Simulation summary

We ran optB86b-vdW on orthorhombic tungsten(IV) telluride (remark: without LO-TO splitting) and found that its highest optical phonon frequency at Γ is 232 cm⁻¹. When KYbW2O8 (space group C2/c) is calculated with BEEF-vdW, the lattice constant a is 10.915 Å, the lattice parameter b is 10.458 Å, the lattice parameter c is 7.741 Å and the β is 131.37 degrees. We ran LDA on Ta4AlC3 MAX phase (remark: without LO-TO splitting) and found that its highest optical phonon frequency at Γ is 703 cm⁻¹. As measured, it has a highest zone-centre phonon of 685 cm⁻¹ (α, highest Raman-active mode, E1g, Raman spectroscopy). When zinc-blende ZnS is calculated with optB86b-vdW, the zone-center TO phonon frequency is 270 cm⁻¹. In the lab, ZnS (F-43m) shows a zone-centre TO phonon of 271 cm⁻¹ (zincblende, 300 K).